Simulation summary

Pt on Si's site near the interface of pseudomorphic Si0.75Ge0.25 on Si(001) (1.9 Å into the Si from interface 1, at a site bonded to 4 Si) was studied in TASK (remark: one site in one model), where its transition level above valence band of Si0.75Ge0.25 (0/-1) equals 0.51 eV.

A Si dangling bond (backed by two Si and one Ge, a model of the Pb1 centre) with added S near the interface of SiO2/Si0.75Ge0.25(001) strained to Si (1.0 Å into the Si0.75Ge0.25 from interface 1) was studied in TASK (remark: one site in one model; a lower structure may be missing; the passivant also bonds to other atoms; its rebonding leaves an atom further out short of a bond; its depth differs with its charge; the same calculation in HSE06 missed its lab check), where its transition level above valence band of Si0.75Ge0.25 (0/-1) equals 0.65 eV.